Computed values

PBEsol run on cubic Rh (rhodium metal) (space group Fm-3m), B-steps, running along a close-packed direction with triangular microfacets, on the (111) surface, obtained from the unreconstructed stepped (553) surface with single-layer steps and 10.0 Å terraces finished: lowering of the step energy by relaxation (per period) = 91 meV, number of missing neighbours per period (within 3.20 Å, beyond the terraces') = 2, step period = 2.67 Å, step height = 2.18 Å
PBEsol run on cubic TiN (titanium nitride) (space group Fm-3m), close-packed B-type step (triangular microfacet) on the N-terminated (111) surface, 1 ML step without reconstruction, from vicinal (221) (w_terrace = 8.6 Å), 2nd most stable step-edge termination at mid-range μ in PBEsol, CN_min = 2 (N), ΔN_N = +0.33 per period referenced to bulk and terraces (remark: may include a rearrangement that the flat terrace's cell can't make) finished: lowering of the step energy by relaxation (per period) = 153 meV